Within r2SCAN meta-GGA, Sc3Ge [Pm-3m] is found to have an rms Fermi velocity of 4.02 10⁵ m/s, a ħω_p,a of 3.33 eV, an ωp (E ∥ b) of 3.33 eV and a c-axis plasma frequency of 3.33 eV.
Within r2SCAN meta-GGA, LiHfS₂ [R3m, No. 160] is found to have an rms Fermi velocity of 6.28 10⁵ m/s, a ħω_p,a of 5.18 eV, an ωp (E ∥ b) of 5.18 eV and a c-axis plasma frequency of 1.12 eV.
KSr₃Nb₄O₁₂ [Im3̄m, No. 229] was studied in r2SCAN meta-GGA, where its rms Fermi velocity equals 6.58 10⁵ m/s, its ħω_p,a equals 4.31 eV, its ωp (E ∥ b) equals 4.31 eV and its c-axis plasma frequency equals 4.31 eV.
Within r2SCAN meta-GGA, MgNi5Be4 [P4/mmm] is found to have an rms Fermi velocity of 6.48 10⁵ m/s, a ħω_p,a of 5.70 eV, an ωp (E ∥ b) of 5.70 eV and a c-axis plasma frequency of 5.31 eV.
Within r2SCAN meta-GGA, Pr₂MgNi₂ [P4/mbm, No. 127] is found to have an rms Fermi velocity of 3.65 10⁵ m/s.
Within r2SCAN meta-GGA, Li₆Au₃Tl [P2₁/m, No. 11] is found to have an rms Fermi velocity of 5.59 10⁵ m/s, a ħω_p,a of 3.35 eV, an ωp (E ∥ b) of 4.33 eV and a c-axis plasma frequency of 3.07 eV.
CaAu₂In [P6₃/mmc, No. 194] was studied in r2SCAN meta-GGA, where its rms Fermi velocity equals 8.49 10⁵ m/s, its ħω_p,a equals 6.13 eV, its ωp (E ∥ b) equals 6.13 eV and its c-axis plasma frequency equals 4.46 eV.
Within r2SCAN meta-GGA, Pd₂In₃ [P3̄m1, No. 164] is found to have an rms Fermi velocity of 9.72 10⁵ m/s, a ħω_p,a of 6.19 eV, an ωp (E ∥ b) of 6.19 eV and a c-axis plasma frequency of 4.75 eV.
NaMgAu [Pnma] was studied in r2SCAN meta-GGA, where its rms Fermi velocity equals 8.09 10⁵ m/s, its ħω_p,a equals 5.05 eV, its ωp (E ∥ b) equals 4.99 eV and its c-axis plasma frequency equals 5.12 eV.
Within r2SCAN meta-GGA, Li2SrAg2 [P4/mmm] is found to have an rms Fermi velocity of 7.68 10⁵ m/s, a ħω_p,a of 4.69 eV, an ωp (E ∥ b) of 4.69 eV and a c-axis plasma frequency of 5.58 eV.
famatinite Cu₃SbS₄ [I4̄2m, No. 121] was studied in r2SCAN meta-GGA, where its rms Fermi velocity equals 2.39 10⁵ m/s, its ħω_p,a equals 1.03 eV, its ωp (E ∥ b) equals 1.03 eV and its c-axis plasma frequency equals 0.87 eV.
Within r2SCAN meta-GGA, BaNb4O6 [P4/mmm] is found to have an rms Fermi velocity of 4.99 10⁵ m/s, a ħω_p,a of 3.37 eV, an ωp (E ∥ b) of 3.37 eV and a c-axis plasma frequency of 2.89 eV.
Within r2SCAN meta-GGA, Mo₃S₃Br [R3̄, No. 148] is found to have an rms Fermi velocity of 1.68 10⁵ m/s, a ħω_p,a of 1.57 eV, an ωp (E ∥ b) of 1.57 eV and a c-axis plasma frequency of 1.43 eV.
NbWNi₆ [P4/mmm, No. 123] was studied in r2SCAN meta-GGA, where its rms Fermi velocity equals 4.02 10⁵ m/s, its ħω_p,a equals 4.66 eV, its ωp (E ∥ b) equals 4.66 eV and its c-axis plasma frequency equals 2.77 eV.
Within r2SCAN meta-GGA, Nb₃In [Pm3̄n, No. 223] is found to have an rms Fermi velocity of 2.68 10⁵ m/s, a ħω_p,a of 4.13 eV, an ωp (E ∥ b) of 4.13 eV and a c-axis plasma frequency of 4.13 eV.
AuPb3 [I-42m] was studied in r2SCAN meta-GGA, where its rms Fermi velocity equals 5.93 10⁵ m/s.
Within r2SCAN meta-GGA, SrLaSn6 [R-3m] is found to have an rms Fermi velocity of 6.29 10⁵ m/s, a ħω_p,a of 3.57 eV, an ωp (E ∥ b) of 3.57 eV and a c-axis plasma frequency of 5.63 eV.
Within r2SCAN meta-GGA, NbV₂C [Cmmm, No. 65] is found to have an rms Fermi velocity of 3.76 10⁵ m/s.
Within r2SCAN meta-GGA, 1T-niobium(IV) telluride [P3̄m1, No. 164] is found to have an rms Fermi velocity of 4.76 10⁵ m/s, a ħω_p,a of 4.32 eV, an ωp (E ∥ b) of 4.32 eV and a c-axis plasma frequency of 2.84 eV.
BaAgGa [P2₁3, No. 198] was studied in r2SCAN meta-GGA, where its rms Fermi velocity equals 3.51 10⁵ m/s, its ħω_p,a equals 1.59 eV, its ωp (E ∥ b) equals 1.59 eV and its c-axis plasma frequency equals 1.59 eV.
Hf₃NbC₄ [Pm3̄m, No. 221] was studied in r2SCAN meta-GGA, where its rms Fermi velocity equals 7.95 10⁵ m/s, its ħω_p,a equals 5.14 eV, its ωp (E ∥ b) equals 5.14 eV and its c-axis plasma frequency equals 5.14 eV.